Calculations on a (11-20)-oriented surface of LaRbS2 [R-3m] (thickness t = 8.5 Å) with PBEsol yield a calculated smallest direct gap of 2.521 eV.

Calculations on the (110) surface of ThSiO4 [I41/amd] (10.1 Å film) with HSEsol yield a calculated band gap of 5.76 eV.

With PET-OMat-S (machine-learned potential), we obtain for Sn2S3Se [Pm] (remark: doubtful: it includes the strain energy of another functional's geometry) a formation energy of -0.35 eV per atom.

With r²SCAN, we obtain for YScTa2O8 [P2] a volume of 12.2 Å³ per atom.

Calculations on Cd3Mg3Te5S [P31m] with PET-MAD-S 1.6+D3(BJ) (machine-learned potential) yield a bulk modulus of 42 GPa.

Calculations on ZrTiCrN3 [Imm2] with PBEsol yield a net magnetic moment of 0.37 μB per atom.

Calculations on TiSiO4 [Cmmm] with PBEsol yield a transverse speed of sound in a polycrystal of 5.934 km/s and an elastic Debye temperature of 939.6 K.

With r²SCAN, we obtain for AuAgMg2 [P4/mmm] a volume of 17.6 Å³ per atom.

Measurements on LiF (Fm-3m) find an electron affinity of 1 eV (nanostructure, 15 nm nanocrystalline film on Si(001), not epitaxial, (e). Calculations on a (110)-oriented surface of LiF (thickness t = 7.2 Å) with rSCAN yield an electron affinity of 0.73 eV.

With HSE06, we obtain for a thin (11-20)-oriented layer of ScBC (thickness ≈ 7 Å, Y substituted for the outermost Sc) (remark: doubtful: this k-mesh is coarse for a metal) a work function of 2.52 eV.

Calculations on a (110) film of PtNiGeSi (about 7 Å thick ({110} on the underlying tetragonal axes), with Hf for the outermost Ge) with r²SCAN (remark: doubtful) yield a density of states within about 0.2 eV of the Fermi level of 0.281 states/eV per atom.

With LDA, we obtain for a (11-20)-oriented surface of GaIn2P3 [P3m1] (thickness t = 8.1 Å) (remark: doubtful: it includes the strain energy of another functional's geometry) a surface energy of 0.78 J/m².

With PET-MAD-S 1.6 (machine-learned potential), we obtain for Ba3CaF4Cl4 [I4mm] a volume of 22.2 Å³ per atom.

Calculations on As substituting for Se in CdHgSeTe [R3m] (1 in 7) with PBEsol (remark: doubtful: it includes the strain energy of another functional's geometry) yield a substitution energy of 1.40 eV.

With PBE, we obtain for SnFe4Si3 [R3] a net magnetic moment of 0.51 μB per atom.

Calculations on a neutral hafnium vacancy (V_Hf) in ZrHfO4 [P-4m2] (48-atom supercell at +2.4% (001) epitaxial strain) with LAK yield a net spin moment of the cell of 4 μB and a largest spin moment on one atom of 0.619 μB.